DFT results

crystal  symmetry  system  method  remark  result
cubic CoIn4  Pm-3m, cubic  -  mBEEF  -  density of states within about 0.4 eV of the Fermi level 0.425 states/eV per atom
monoclinic Y4SnPTe2  P2/m, monoclinic  -  DFT (LDA)  -  density of states within about 0.4 eV of the Fermi level 0.315 states/eV per atom
rhombohedral MnCo3  R-3m, rhombohedral  -  DFT-HSE06  -  density of states within about 0.4 eV of the Fermi level 0.305 states/eV per atom; spin polarisation near the Fermi level -33.40 %
B11 TiAu  P4/nmm  Li substituting for Ti, 1 in 16  r2SCAN+SOC  -  density of states within about 0.4 eV of the Fermi level 0.659 states/eV per atom
triclinic Ti2NbPd8  P-1, triclinic  -  DFT (LDA)  -  density of states within about 0.4 eV of the Fermi level 0.595 states/eV per atom
cubic WCr3  Fm-3m, cubic  neutral tungsten-on-chromium antisite (W_Cr) (next to 8 Cr), supercell of 32 atoms  DFT-PBEsol  doubtful  density of states within about 0.4 eV of the Fermi level 0.751 states/eV per atom; net spin moment of the cell 1.171 μB
phi-AgIn2  I4/mcm  Be substituting for In, 1 in 16  DFT-r2SCAN  -  density of states within about 0.4 eV of the Fermi level 0.353 states/eV per atom
orthorhombic TiMoNi2Al4  Pmm2, orthorhombic  neutral molybdenum vacancy (V_Mo), supercell of 32 atoms  DFT-r2SCAN  -  density of states within about 0.4 eV of the Fermi level 0.572 states/eV per atom; spin polarisation near the Fermi level 10.93 %; net spin moment of the cell 2.875 μB; largest spin moment on one atom 0.359 μB
tetragonal Ti3Cu  P4/mmm, tetragonal  -  DFT-HSE06  doubtful: the average over energy may be far from the value at the Fermi level itself, and can even change the other way  density of states within about 0.4 eV of the Fermi level 0.653 states/eV per atom
cubic VIr7  Fm-3m, cubic  neutral iridium vacancy (Vac_Ir) (next to 10 Ir and 2 V), supercell of 32 atoms  OFR2  -  density of states within about 0.4 eV of the Fermi level 0.874 states/eV per atom
Mg2LaAg  F-43m  -  optB88-vdW  -  density of states within about 0.4 eV of the Fermi level 0.609 states/eV per atom
BaNbAs  P4/nmm  -  MS-PBEl  -  density of states within about 0.4 eV of the Fermi level 0.436 states/eV per atom
hexagonal Mg14GaSn  P-6m2, hexagonal  neutral magnesium vacancy (V_Mg) (next to 12 Mg), supercell of 32 atoms  DFT-PBEsol  -  density of states within about 0.4 eV of the Fermi level 0.432 states/eV per atom
TiRhCu2  P4/mmm  neutral Rh-on-Ti antisite, 32-atom cell  DFT-PBEsol  -  density of states within about 0.4 eV of the Fermi level 0.823 states/eV per atom
orthorhombic TaW3S4Se4  Pmm2, orthorhombic  arsenic substituting for selenium (As_Se) (next to 3 W), sublattice concentration 1/8  MS1  -  density of states within about 0.4 eV of the Fermi level 0.411 states/eV per atom
TaMo3Se7Te  P3m1  -  HSE06+D3(BJ)  -  density of states within about 0.4 eV of the Fermi level 0.177 states/eV per atom
Y3InN2  P63/mmc  Gd substituting for Y (6-fold site), 1 in 18  DFT-HSE06  -  density of states within about 0.4 eV of the Fermi level 0.283 states/eV per atom; spin polarisation near the Fermi level 0.02 %; net spin moment of the cell 7.329 μB; largest spin moment on one atom 7.013 μB
GaBAsSb  Pmm2  neutral Ga-on-Sb antisite, 32-atom cell  DFT-r2SCAN  -  density of states within about 0.4 eV of the Fermi level 0.080 states/eV per atom
NiCu3Al2  P3m1  -  DFT (LDA)  doubtful: a missing or small moment may come from starting with too little spin, or none  density of states within about 0.4 eV of the Fermi level 0.515 states/eV per atom
1T-niobium disulfide  -  carbon substituting for sulfur (C_S), C doping level: 12.5%  GFN1-xTB (tight binding)  doubtful: it relaxed to a cell whose proportions differ from the given one's by over 8%  density of states within about 0.4 eV of the Fermi level 0.819 states/eV per atom
tetragonal Zr4NiGe  I422, tetragonal  tin substituting for germanium (Sn_Ge), sublattice concentration 1/4  DFT-PBEsol  -  density of states within about 0.4 eV of the Fermi level 1.106 states/eV per atom
hexagonal La2Cu9Mn3As7  P-6, hexagonal  -  DFT-r2SCAN  not the ground state  density of states within about 0.4 eV of the Fermi level 0.230 states/eV per atom; spin polarisation near the Fermi level -6.78 %; largest spin moment on one atom 4.097 μB
monoclinic Sn2TiPtS4Te4  Cm, monoclinic  -  DFT-HSE06  -  density of states within about 0.4 eV of the Fermi level 0.186 states/eV per atom
hexagonal UPt2Sn  P63/mmc, hexagonal  -  DFT-PBEsol  -  density of states within about 0.4 eV of the Fermi level 1.635 states/eV per atom; spin polarisation near the Fermi level 39.76 %; largest spin moment on one atom 1.157 μB